{"formula": "AlFe₃O₆", "sg": "R3, #146", "xc": "PBEsol", "largest atomic spin magnetic moment [μB]": 3.486}
{"formula": "CaSnZnO₃", "sg": "P4mm, #99", "xc": "LDA", "formation enthalpy [eV atom⁻¹]": -2.06}
{"formula": "LaEuO3", "sg": "P3m1", "xc": "HSE06", "magnetization M [μB per atom]": 1.20}
{"formula": "ordered AlAs₀.₅Sb₀.₅", "sg": "P4̄m2, #115", "xc": "LDA", "Debye temperature derived from elastic moduli [K]": 337.1}
{"formula": "YPtZn", "sg": "I4mm, #107", "case": "+2.25% shear, axes [001] and [100]", "xc": "PBE", "electronic density of states near the Fermi level (within about 0.2 eV) [states/eV per atom]": 0.446, "avg. Fermi velocity vF [10⁵ m/s]": 5.224, "strain energy [meV per atom]": 0.565, "shearing stress [GPa]": 0.447}
{"formula": "ZrSi₂O₆", "sg": "C2, #5", "case": "+2.4% [010] uniaxial strain", "xc": "PBEsol", "calculated minimum direct energy gap [eV]": 5.400}
{"formula": "CsRbPtI₆", "sg": "F4̄3m, #216", "case": "biaxial ε∥ = -0.8%, (111) plane", "xc": "PBEsol", "remark": "doubtful: the gap is so narrow that the bands may be inverted", "electron band mass [m_e]": 0.30}
{"formula": "CuAlSiO₄", "sg": "I2₁2₁2₁, #24", "case": "3 GPa", "xc": "r2SCAN", "a [angstrom]": 6.637, "unit-cell parameter b [angstrom]": 6.682, "unit-cell parameter c [angstrom]": 6.702, "volumetric mass density [g/cm^3]": 4.081, "⟨dNN⟩ [angstrom]": 1.702}
{"formula": "Sr2ScNbO6", "sg": "I4/m", "case": "+1.5% uniaxial strain along [100]", "xc": "MACE-MPA-0+D3(BJ) (machine-learned potential)", "mean atomic volume [Å³ per atom]": 13.4}
{"formula": "silver phosphate", "sg": "C2/c, #15", "xc": "HSE06@PBE", "calculated energy gap [eV]": 1.63}
{"formula": "calcium oxide", "case": "biaxial ε∥ = +2%, (001) plane", "xc": "WC", "strain energy [meV per atom]": 8.452, "average of the two in-plane principal stresses (tension taken as positive) [GPa]": 4.804}
{"formula": "WMo3S5Se3", "sg": "Pm", "case": "+4.5% shear strain between [010] and [001]", "xc": "GFN1-xTB (tight binding)", "remark": "doubtful: it relaxed to a cell whose proportions differ from the given one's by over 8%; without LO-TO splitting", "highest Γ-point phonon frequency [cm^-1]": 404}
{"formula": "Pt2Ni6GeSi7", "sg": "Pm", "case": "-2% biaxial strain in the (001) plane", "xc": "PBE", "mean atomic volume [Å³ per atom]": 13.0}
{"formula": "Sr₂RhO₂S₂", "sg": "Imm2, #44", "xc": "PBE", "a [angstrom]": 4.018, "unit-cell parameter b [angstrom]": 4.541, "unit-cell parameter c [angstrom]": 14.35, "volumetric mass density [g/cm^3]": 4.748, "⟨dNN⟩ [angstrom]": 2.291, "minimum first-shell distance around Sr [angstrom]": 2.386}
{"formula": "CuTlO₂", "sg": "P6₃/mmc, #194", "xc": "MS2", "remark": "doubtful: it includes the strain energy of another functional's geometry", "formation enthalpy [eV atom⁻¹]": -0.52}
{"formula": "SnGe2SiO8", "sg": "Pmmm", "xc": "rigid-ion Morse (force field)", "mean atomic volume [Å³ per atom]": 9.7}
{"formula": "Mn₂VP₂O₉", "sg": "I4cm, #108", "xc": "PBE+U", "formation enthalpy [eV atom⁻¹]": -2.56}
{"formula": "Ni2In-type rubidium sulfide", "sg": "P6₃/mmc, #194", "xc": "PBEsol", "calculated minimum direct energy gap [eV]": 2.043}
{"formula": "V₃TaNb₂C₆", "sg": "P6̄, #174", "xc": "MACE-MPA-0 (machine-learned potential)", "mean atomic volume [Å³ per atom]": 11.4}
{"formula": "LiCu₃O₂", "sg": "Pn3̄m, #224", "xc": "HSE06", "calculated energy gap [eV]": 0.00}
{"formula": "Sc₂InN₃", "sg": "Immm, #71", "xc": "PBEsol", "mean atomic volume [Å³ per atom]": 11.7}
{"formula": "CoZnCr₄O₈", "sg": "F4̄3m, #216", "xc": "PBEsol", "magnetization M [μB per atom]": 1.07}
{"formula": "Al3PAsSb", "sg": "Cm", "xc": "PET-OMat-S+D3(BJ) (machine-learned potential)", "lowest ω_opt(Γ) (< 0 if imaginary) [cm^-1]": 50.29}
{"formula": "TaNbAs₂O₁₀", "sg": "Pm, #6", "case": "in the unit cell of TaNbV₂O₁₀", "xc": "r2SCAN", "remark": "doubtful: the result may have an error that comes from the set-up or the analysis", "mean radius of the first coordination shell around the arsenic site [angstrom]": 1.858}